According to LAK, GaIn4As3Sb2 (R3m) (remark: doubtful: it includes the strain energy of another functional's geometry) has an enthalpy of formation of -0.36 eV per atom.
According to HSE06, Sr₆S₅Se (No. 12) has an enthalpy of formation of -2.32 eV per atom.
According to LDA, Pb2Ge3 (Imma) has an enthalpy of formation of 0.20 eV per atom.
According to r²SCAN, YNi₂B₂ (No. 15) has an enthalpy of formation of -0.60 eV per atom.
According to r²SCAN, Mo₂RuCu (No. 65) has an enthalpy of formation of 0.16 eV per atom.
At the GGA-PBEsol level, Rb₂MgO₂ (No. 72) shows an enthalpy of formation of -1.68 eV per atom.
According to rev-vdW-DF2, TaAu (No. 129) has an enthalpy of formation of -0.13 eV per atom.
At the WC level, Sr₂MgSbAs (No. 36) shows an enthalpy of formation of -1.11 eV per atom.
According to HSE06, MgCdO2 (R3m) (remark: doubtful: it includes the strain energy of another functional's geometry) has an enthalpy of formation of -1.83 eV per atom.
According to HSE06, HgScAu₂Si₂ (No. 187) has an enthalpy of formation of -0.34 eV per atom.
At the PET-OMat-S (machine-learned potential) level, KAg₃SnSe₄ (No. 215) shows an enthalpy of formation of -0.34 eV per atom.
At the GGA-PBEsol level, Zr₃AgZn₂ (No. 123) shows an enthalpy of formation of -0.21 eV per atom.
According to MACE-MPA-0 (machine-learned potential), CsHgBiBr₃Cl₃ (No. 1) has an enthalpy of formation of -1.17 eV per atom.
According to PBEsol+D3, Au₂MgSiSe₂Te₂ (No. 5) (remark: doubtful: it includes the strain energy of another functional's geometry) has an enthalpy of formation of -0.28 eV per atom.
According to AM05, Cu₃Zr₂TiN₆ (No. 12) (remark: doubtful: it includes the strain energy of another functional's geometry) has an enthalpy of formation of -0.67 eV per atom.
According to TPSS, CoNiAl₂ (No. 8) (remark: doubtful: it includes the strain energy of another functional's geometry) has an enthalpy of formation of -0.50 eV per atom.